Computed values

[ωB97M-V without VV10//ωB97X-D3(BJ)] gaseous CHClI2, name: chlorodiiodomethane (remark: not checked against measurements): static isotropic electronic polarizability α_iso = 14.3 Å^3
[r²SCAN+rVV10] β-Si₃N₄(0001) surface with 6.0 NH₂/nm² and 6.0 NH/nm², reaction Hf-N-H* + AlMe3 → Hf-N-AlMe2* + CH4 (next cycle's ligand exchange; following N-H* + HfCl4 → N-HfCl3* + HCl and then N-HfCl3* + NH3 → N-HfCl2(NH2)* + HCl and then N-HfCl2(NH2)* + NH3 → N-HfCl(NH2)2* + HCl and then N-HfCl(NH2)2* + NH3 → N-Hf(NH2)3* + HCl; the grafted Hf is bonded to one N and two NH2 of the surface), 1.50 nm² cell: q_Bader of the reacting N atom at the TS = -1.59 e, q_Bader of the reacting H atom at the TS = 0.39 e, q_Bader of the reacting Al atom at the TS = 2.44 e, q_Bader of the reacting C atom at the TS = -0.45 e
[scalar-relativistic r²SCAN] an isolated pair of neutral Sc and Te atoms, lowest electronic state found, head-on collision, by centre-of-mass energy (remark: not checked against measurements): closest-approach distance at 1000 eV = 0.609 angstrom, closest-approach distance at 3000 eV = 0.420 angstrom
[r²SCAN-D4//ωB97X-D3(BJ)] the gas-phase ion-pair formation e⁻ + PH2(OEt) → PH(OEt)⁺ + H⁻ + e⁻ (remark: not checked against measurements): thermochemical threshold Eth(0 K) = 10.31 eV
[RPA+rSE@PBEsol//r²SCAN+rVV10] TiCl₄ adsorbed on the fluorinated m-ZrO₂(-111) surface with a surface F density of 18.0 nm⁻², coverage 0.75 per nm², intact (remark: not checked against measurements; partly dissociated, with a bond stretched by over 18%; the surface is metastable, as it has a lower form; a bond of the surface opens): adsorption energy, negative when adsorption is favourable = -1.16 eV
[r²SCAN+rVV10//rev-vdW-DF2] Mo(CH3C(O)CC(CH3)O)(acac) adsorbed on Mo(110), acac: acetylacetonate (remark: the same calculation in rev-vdW-DF2 missed its lab check): E_form using solid Mo and CH₄, H₂O and H₂ gases as references = 6.41 eV
[rev-vdW-DF2] cyclo-C(CH₂CH₃)CH₂CH₂CHCH adsorbed on Ir(111) (remark: this method missed its lab check): E_f (vs. CH₄(g), H₂(g)) = 4.57 eV
[r²SCAN + transition-state theory with a kT/h prefactor] regular Si-O bond near the interface of HfO2/SiO2 on Si0.75Ge0.25(001) strained to Si, 0.5 Å into the amorphous SiO2 from interface 1, the upper (001) face of Si0.75Ge0.25 against SiO2, total charge 0, reaction: Si-O + NH3 → Si-NH2 + H-O (remark: one path at one site in one model; the products have a lower arrangement; not checked against measurements): log10 of the backward rate constant in s⁻¹, including ZPE correction, at 125 °C = 8.9, log10 of the backward rate constant in s⁻¹, including ZPE correction, at 400 °C = 10.7
[r²SCAN on HSE06 geometries] zinc-blende Si₀.₅Ge₀.₅ (F-43m, #216), Oᵢ–Hᵢ complex, an ordered alloy, charge 0, spin 1/2, about Cs symmetry, nucleus: H with 1 Si at 1.52 Å, part of the defect, 4.59 Å from the atom with the most spin (remark: this charge is never the stable one): ¹H isotropic hyperfine coupling constant = 2.35 MHz, electron–nuclear dipolar coupling A_dip of ¹H (A∥ = A_iso + 2A_dip) = 0.56 MHz, N↑ − N↓ in the atom's Voronoi cell = 0.006 electrons
[CCSD(T)//ωB97X-D3(BJ)] gas-phase dissociation PH2(NHMe) → PH2 + NHMe (remark: not checked against measurements): BDE(0 K) = 3.03 eV
[B2GP-PLYP-D3(BJ)//ωB97X-D3(BJ)] gas-phase ion-pair formation e⁻ + SiH3Me → SiH2Me⁺ + H⁻ + e⁻ (remark: not checked against measurements): thermochemical threshold Eth(0 K) = 10.62 eV
[HSE] O interstitial in a stack of monoclinic ZrO₂(010) between two TiN(001) electrodes with 5.5 more O per nm², 2.5 Å from the electrode's outer plane at interface 1, 9.2×10¹³ per cm² (remark: one site in one model; only its sign was checked against measurements): shift in electron barrier height (positive if the EWF increases) = 0.19 eV